| Compound | Space group | System | Method | Remark | Substitutional energy [eV] |
|---|---|---|---|---|---|
| YAl3N4 | P3m1 | C(N) (site 2 of 4), 1/16 substitution | r2SCAN meta-GGA | doubtful: it includes the strain energy of another functional's geometry | 4.56 |
| IrPtSi2 | P21/m | Sb substituting for Si (6-fold site), 1 in 16 | SevenNet-0 (machine-learned potential) | - | 1.01 |
| Ba2MgInGe2 | Pmm2 | Cd substituting for Mg, 1 in 4 | GGA-PBE | doubtful: it includes the strain energy of another functional's geometry | -0.06 |
| TaWMo2Se8 | Pmm2 | Sb(Se) (next to 1 Mo and 2 W), 1/16 substitution | PET-OMAD-S (machine-learned potential) | doubtful: it includes the strain energy of another functional's geometry | 1.60 |
| Co3NiSi8 | Pm-3m | Ga(Si), 1/16 substitution | PET-OMAD-S (machine-learned potential) | - | 0.64 |
| C15 ScNi2 | - | Ti(Sc), 1/8 substitution | SevenNet-0 (machine-learned potential) | - | 0.33 |
| W2MoN3 | P3m1 | Sb substituting for Mo (site 2 of 2), 1 in 8 | GGA-PBE | doubtful | 2.57 |
| melilite-type Ba2ZnGe2O7 | - | Al(Ge), 1/4 substitution | MACE-MPA-0+D3(BJ) (machine-learned potential) | - | -1.52 |
| KLaHf2O6 | I-42m | Sc(La), 1/4 substitution | DFT-LDA | doubtful: it includes the strain energy of another functional's geometry | 1.00 |
| ordered Si0.5Ge0.375Sn0.125 | R3m | Ga(Sn), 1/4 substitution | PET-OMAD-S (machine-learned potential) | - | -0.29 |
| GaAlBAs3 | C2221 | Hg substituting for B, 1 in 4 | GGA-PBEsol | doubtful: it includes the strain energy of another functional's geometry | 0.90 |
| ordered W0.5Mo0.5Se2 | P-6m2 | vanadium on the W site, 1/4 substitution | GGA-PBE | doubtful: it includes the strain energy of another functional's geometry | -0.30 |
| ZrO2 | P42/nmc | Nb substituting for Zr, 1 in 8 | GGA-PBE | doubtful: it includes the strain energy of another functional's geometry | 3.32 |
| SiC | I-4m2 | N(C), +1% biaxial strain in the (001) plane, 1/27 doping | GGA-PBEsol | - | -0.97 |
| CdSbS2Br | C2/m | Bi(Cd) (next to 4 Br and 2 S), 1/6 substitution | PET-OMAD-S (machine-learned potential) | - | 0.69 |
| Hf5C2N3 | C2/m | S(N) (site 1 of 2), 1/9 substitution | GGA-PBEsol | doubtful: it includes the strain energy of another functional's geometry | 2.60 |
| zinc-blende AlP | - | Cd(Al), 1/16 substitution | GGA-PBE | doubtful | 2.03 |
| TaZrCN | P4/mmm | Se substituting for N, 1 in 8 | MACE-MPA-0 (machine-learned potential) | - | 4.00 |
| Ga4As3N | P-43m | Ge(As), 1/12 substitution | DFT-LDA | doubtful: it includes the strain energy of another functional's geometry | 1.02 |
| B1 ZnO | - | Sb(Zn), 1/27 substitution | PBE+D3(BJ) | - | 3.38 |
| VW2NbS8 | Pmm2 | Cl(S) (site 3 of 4), 1/16 substitution | vdW-DF | doubtful: it includes the strain energy of another functional's geometry | 1.08 |
| ordered Ta0.5Nb0.5C | P-3m1 | Bi(Nb), 1/8 substitution | LAK | doubtful: it includes the strain energy of another functional's geometry | 6.66 |
| zinc-blende InAs | - | Te(As), 1/16 substitution | SevenNet-0 (machine-learned potential) | - | 0.04 |
| ordered Mg0.5Cd0.5S | P3m1 | Se(S) (next to 1 Cd and 3 Mg), 1/18 substitution | vdW-DF2 | doubtful: it includes the strain energy of another functional's geometry | 0.65 |